Simulation summary

crystal & space group & system & functional & result \\
\hline
C2TiV & P4/mmm, tetragonal & lattice fixed to that of TiNbC2 & PW91 & computed band gap Eg 0.00 eV \\
HfO4Sn & Cmmm, orthorhombic & ε_biax = +0.8% in the (010) plane & GW (G0W0@PBE) & computed band gap Eg 3.85 eV \\
BaCaO6Ti2 & P4/mmm, tetragonal & lattice fixed to that of CaPbTi2O6 & PBEsol+U & computed band gap Eg 2.10 eV \\
Li2Be2CTe & P4mm & at 15 GPa & PW91 & N(E) within ~0.2 eV of EF 0.189 states/eV per atom \\